Calculated properties

[DFT-PBEsol] lithium beryllium arsenide (LiBeAs) (P4/nmm, No. 129), (100) surface, thickness t = 9.4 Å: electron affinity = 3.21 eV
[HSE06@PBE] β-Si₃N₄ (P6₃/m, No. 176), (0001) surface, thickness t = 7.3 Å: electron affinity = 3.41 eV; vs experiment: Si3N4 (amorphous): electron affinity 2.1 eV
[DFT-HSE06] SnBiSbTe₄ (R3̄m, No. 166), atomically thin sheet, 1-layer-thick film (remark: doubtful): electron affinity = 4.21 eV
[DFT-PBEsol] monoclinic HfO₂, (001) surface, thickness t = 10.6 Å: electron affinity = 3.01 eV; vs experiment: HfO2 (phase not stated): electron affinity 2.5 eV